Calculated properties

formula, space group, case, method, remark, result, observed
orthorhombic Pd4Si (palladium silicide), Cmmm, -, TM, -, DOS within ~0.2 eV of E_F 0.425 states/eV per atom, -
cubic Al3BN4, P-43m, "(110) biaxial strain, ε = +0.5%", DFT-PBEsol, -, V/N 9.3 Å^3/atom, -
RbCoF6, R-3m, on the lattice of RbIrF6, DFT-PBEsol, -, net spin moment 0.25 Bohr magnetons per atom, -
NaAg2AlCl6, R3, -, evGW0@r2SCAN, -, "calculated direct gap E_g,dir 5.400 eV", -
hexagonal InBr2I, P63/mmc, -, DD-RSH-CAM+SOC, -, "calculated direct gap E_g,dir 2.742 eV", -
tetragonal CdGa2O4 (cadmium gallium oxide), P-42m, "(001) biaxial strain, ε = +1.2%", GFN1-xTB (tight binding), -, V/N 15.0 Å^3/atom, -
In2TlAl2Sb5, Imm2, -, DFT-PBEsol, -, shear modulus (VRH average) 22.44 GPa; E_Hill 57.71 GPa; ν_H 0.286; longitudinal wave velocity of the polycrystalline aggregate 3.663 km/s; transverse sound velocity v_t of the polycrystalline aggregate 2.007 km/s; Debye temperature Θ_D from the average sound velocity 208.4 K, -
TaZr2TiN4, Cmmm, -, MACE-MPA-0 (machine-learned potential), -, incompressibility 275 GPa, -
ZnTe, F-43m, +1.5% shear strain between [110] and [001], RS-DDH, -, calculated bandgap energy 2.08 eV, "unstrained ZnTe (zinc blende, F-43m): band gap 2.25 eV"
rhombohedral Sc6GaN7 (scandium gallium nitride), R-3, -, GW (G0W0@HSE06), -, "calculated direct gap E_g,dir 2.710 eV", -
cubic CaTiF6 (calcium titanium fluoride), Fm-3m, -, DFT-PBEsol, without LO-TO splitting, highest phonon wavenumber at q = 0 (without LO–TO splitting) 642 cm⁻¹, -
tetragonal RbCuSe (rubidium copper selenide), I4/mmm, -, AK13, doubtful, direction-averaged hole mass m_h (harmonic mean) 6.608 m0, -
tetragonal ordered Cs0.5Rb0.5LiSe, P4mm, -, DFT (LDA), -, CBM effective mass 0.25 m0, -
orthorhombic ordered Rb0.5K0.5Sr0.75Ca0.25Bi, Fmm2, -, MACE-MPA-0+D3(BJ) (machine-learned potential), -, V/N 41.9 Å^3/atom, -
KNaCdSn, F-43m, -, DFT-PBEsol, -, DOS within ~0.2 eV of E_F 0.127 states/eV per atom; shear modulus (VRH average) 14.79 GPa; E_Hill 37.39 GPa; C11 45.42 GPa; C12 16.95 GPa; C44 15.17 GPa, -
trigonal BaLuPd2Ga2 intermetallic, P-3m1, -, hybrid DFT (HSE06), -, DOS within ~0.2 eV of E_F 0.576 states/eV per atom, -
monoclinic SrLaAu2Sn2 intermetallic, C2/m, -, hybrid DFT (HSE06), -, DOS within ~0.4 eV of E_F 0.459 states/eV per atom, -
Ga3SeP2, Immm, -, PET-OMat-S (machine-learned potential), -, incompressibility 74 GPa, -
GaAl2BAs4, R3m, on the lattice of GaAl2BP4, WC, -, "calculated direct gap E_g,dir 0.683 eV", -
rhombohedral ordered Sn0.6Si0.3Ge0.1, R3m, at 1.5 GPa, PET-OMAD-S (machine-learned potential), without LO-TO splitting, highest phonon wavenumber at q = 0 (without LO–TO splitting) 362 cm⁻¹, -
tetragonal MgPt2Sn intermetallic, I4/mmm, -, MACE-MPA-0 (machine-learned potential), doubtful: it relaxed to a cell whose proportions differ from the given one's by over 8%, shear modulus (VRH average) 27.19 GPa; E_Hill 75.90 GPa; C11 164.1 GPa; C12 90.63 GPa; C13 97.26 GPa; C33 204.0 GPa, -
cubic LaFeF6 (lanthanum iron fluoride), Fm-3m, "(110) biaxial strain, ε = +0.8%", hybrid DFT (HSE06), -, V/N 19.6 Å^3/atom, -
full-Heusler TaFe2Al, -, at 8 GPa, LC-ωPBE, -, calculated bandgap energy 6.43 eV, -
tetragonal YCuIn5 intermetallic, P4/mmm, -, DFT (LDA), -, V/N 21.8 Å^3/atom, -
rhombohedral BiAlF6 (bismuth aluminum fluoride), R-3, -, PBEsol+D3, doubtful: it relaxed to a cell whose proportions differ from the given one's by over 8%, direction-averaged hole mass m_h (harmonic mean) 7.274 m0; shear modulus (VRH average) 25.57 GPa; E_Hill 64.70 GPa; C11 79.64 GPa; C12 17.60 GPa, -
hexagonal YZrB4 (yttrium zirconium boride), P6/mmm, 1/1 superlattice, DFT (r2SCAN), -, ρ_calc 5.549 g cm⁻³; mean nearest-neighbour distance 2.116 angstrom; unit-cell parameter a 3.219 angstrom; unit-cell parameter c 7.449 angstrom; average bond length from Y to its 12 closest atoms 2.710 angstrom; average bond length from Zr to its 12 closest atoms 2.554 angstrom, -
MoWSe4, P-6m2, -, rVV10, -, V/N 21.4 Å^3/atom, -
AgIn2AsS2, I-4m2, at 2 GPa, PBEsol+D3, -, V/N 24.4 Å^3/atom, -
orthorhombic RhPt2Zn intermetallic, Cmmm, "(001) biaxial strain, ε = -1.5%", DFT (LDA), -, DOS within ~0.2 eV of E_F 0.747 states/eV per atom; Fermi-surface average of v_F 5.151 10⁵ m/s; average in-plane stress (tensile positive) -7.330 GPa, -
Hf5S, C2/m, -, DFT (r2SCAN), -, ρ_calc 12.17 g cm⁻³; mean nearest-neighbour distance 2.801 angstrom; unit-cell parameter a 10.84 angstrom; b-axis length 3.218 angstrom; unit-cell parameter c 7.632 angstrom; cell angle beta (conventional cell) 108.7 °, -
trigonal Pb4CdSnSe6 (lead cadmium tin selenide), P-3m1, -, DFT-PBEsol, -, V/N 27.0 Å^3/atom, -
cinnabar-type HgTe, -, -, hybrid DFT (HSE06), -, lowest zone-centre optic mode frequency (negative when imaginary) 16.49 cm⁻¹, -